Computed values

Cr₂Ni₈O₁₁ [P1̄, no. 2]; r2SCAN+U; formation energy: -1.48 eV per atom
BiBeSrH [P3̄m1, no. 164]; r2SCAN meta-GGA; formation energy: -0.57 eV per atom
PaLa₆O₁₂ [R3̄, no. 148]; r2SCAN meta-GGA; formation energy: -3.67 eV per atom
SnNaKS₃ [Pnma, no. 62]; r2SCAN meta-GGA; formation energy: -1.02 eV per atom
AlFe₃Si₂P [Pmma, no. 51]; r2SCAN meta-GGA; formation energy: -0.29 eV per atom
BiCsTe₂ [R3̄m, no. 166]; r2SCAN+rVV10; formation energy: -0.74 eV per atom
Cu₅Bi₅Pb₄BaO₁₀Se₅ [P4/n, no. 85]; r2SCAN+rVV10; formation energy: -1.02 eV per atom
Te₂₀O₄₁ [P1, no. 1]; B3LYP; formation energy: -0.90 eV per atom
Ir₂Y₂Se [I4/mmm, no. 139]; r2SCAN meta-GGA; formation energy: -1.20 eV per atom
In3AsSe3 [Cm]; HSEsol; formation energy: -0.54 eV per atom
CuSc [Pnma, no. 62]; r2SCAN meta-GGA; formation energy: -0.24 eV per atom
W₂CdCaO₈ [C2/m, no. 12]; PBE0; formation energy: -2.25 eV per atom
TaGeAs [Pnma]; r2SCAN meta-GGA; formation energy: -0.34 eV per atom
Na₈SiS₆O₂₄ [P3̄, no. 147]; r2SCAN+rVV10; formation energy: -1.94 eV per atom
Zn₁₁Na₂S₁₂ [P3̄m1, no. 164]; r2SCAN+rVV10; formation energy: -0.98 eV per atom
strontium metatantalate (SrTa₂O₆) [Imma, no. 74]; r2SCAN meta-GGA; formation energy: -3.14 eV per atom
Ge₁₆IF₃₁ [P1, no. 1]; r2SCAN+D4; formation energy: -2.12 eV per atom
BaO [P63/mmc]; r2SCAN meta-GGA; formation energy: -2.69 eV per atom [experiment: BaO (Fm-3m): formation enthalpy = -558 kJ/mol (298 K)]
nickel diphosphide (NiP₂) [Pbca, no. 61]; r2SCAN meta-GGA; formation energy: -0.43 eV per atom [experiment: NiP2 (C2/c): formation enthalpy = -30.9 kcal/mol, or -0.447 eV/atom (298 K)]
Ag₂Re₂TaTi₂ [I4/mmm, no. 139]; r2SCAN meta-GGA; formation energy: -0.30 eV per atom
Ir₉O [P2₁/m, no. 11]; r2SCAN meta-GGA; formation energy: 0.03 eV per atom
Tc₇Zr₄Ge₆ [Im3̄m, no. 229]; r2SCAN meta-GGA; formation energy: -0.48 eV per atom
α-lanthanum sulfide; r2SCAN+rVV10; formation energy: -2.53 eV per atom [experiment: formation enthalpy = -1287 kJ/mol, or -2.668 eV/atom (orthorhombic)]
MoW₇Ca₇RaO₃₂ [C2, no. 5]; r2SCANh; formation energy: -2.81 eV per atom
Cr₁₅BiLaSr₁₅O₆₄ [P4̄, no. 81]; r2SCAN meta-GGA; formation energy: -2.51 eV per atom
PtNi₃Mg₂ [R3̄m, no. 166]; r2SCAN meta-GGA; formation energy: -0.36 eV per atom
Ba2Ca2SnTe5 [C2]; HSE06 hybrid DFT; formation energy: -1.56 eV per atom
SnLi₂H₆ [P4₂/mnm, no. 136]; r2SCAN meta-GGA; formation energy: 0.00 eV per atom
Fe₃Mn₃Nb₂Zr₂Si₂ [P6̄m2, no. 187]; r2SCAN meta-GGA; formation energy: -0.35 eV per atom
AlZn₃Mg₁₂Se₁₆ [R3m, no. 160]; r2SCAN meta-GGA; formation energy: -1.27 eV per atom
CdBe4Te5 [Pmn21]; r2SCAN meta-GGA; formation energy: -0.45 eV per atom
FeLaGe₂ [P1̄, no. 2]; r2SCAN meta-GGA; formation energy: -0.55 eV per atom